DFT results

## baddeleyite-type HfO₂, oxygen vacancy neighboring a zirconium-for-hafnium substitution, charge -1, spin 1/2, on the O site with 4 Hf at a mean 2.20 Å, about C1 symmetry, nucleus: Hf with 7 O at 2.04 to 2.25 Å, 5.74 Å from the atom with the most spin
HSE results
net unpaired spin inside the atomic Voronoi polyhedron: 0.007 electrons
atomic d spin population ρd (PAW sphere): 0.006 electrons

## 4H-SiC in P63mc, Au on Si's site, 4H polytype, charge +1, spin 1, on the hexagonal site of Si, about Cs symmetry, nucleus: Si with 4 C at 1.86 to 1.88 Å, 1.86 Å from the atom with the most spin, mean of 2 alike
HSE results
remark: the ground state is unsure
net unpaired spin inside the atomic Voronoi polyhedron: 0.009 electrons
s contribution to the site's PAW-sphere spin magnetisation: -0.002 electrons
PAW-sphere p spin population of the atom: -0.004 electrons
atomic d spin population ρd (PAW sphere): 0.007 electrons